Computed values

ferrotapiolite (FeTa₂O₆) | HSE06 | maximum magnitude of the atomic-sphere moment μ(Fe): 3.50 μB [experiment: ordered moment 4.08 μB (for Fe)]
hexagonal AlPo in P6₃/mmc, hexagonal | r2SCAN+rVV10 | electron density-of-states effective mass: 1.8 m0 | conduction band effective density of states Nc at 300 K: 6.1e+19 cm⁻³ | energy of the next conduction band above the lowest one: 0.14 eV | hole eff. mass: 0.28 m0 | density of states effective mass of holes: 0.48 m0 | effective density of states in the valence band at 300 K: 8.4e+18 cm⁻³
monoclinic BiCrSe₃ in P2₁/m, monoclinic | r2SCAN+rVV10 | size of the spin moment per chromium atom with spin-orbit interaction included: 3.02 μB | total spin magnetization with SOC: 2.98 μB per formula unit
monoclinic HfAuZn₁₁ in C2/m, monoclinic | r2SCAN | occupation n_5d per Hf atom: 3.9 | Hf 5d-band center vs. EF (occupied states): -2.04 eV | occupation n_5d per Au atom: 9.7 | Au 5d-band center vs. EF (occupied states): -5.77 eV | occupation n_3d per Zn atom: 10 | Zn 3d-band center vs. EF (occupied states): -7.90 eV
monoclinic La₂Ru₂Ga₂C in C2/m, monoclinic | r2SCAN | avg. Im ε_inter for λ from 800 to 2500 nm: 23
orthorhombic Ba₂BiS₃ in Immm, orthorhombic | r2SCAN+rVV10 | distance between the nearest bismuth and sulfur atoms: 2.65 Å | distance between the nearest barium and sulfur atoms: 3.09 Å
triclinic CsNp₃O₉ in P-1, triclinic | r2SCAN+U | net spin moment: 0.00 μB per atom
orthorhombic Ni₃Cu₂Ga₈ in Cmmm, orthorhombic | r2SCAN | resistivity–mean free path product along the worst axis: 11.9 ×10⁻¹⁶ Ω m²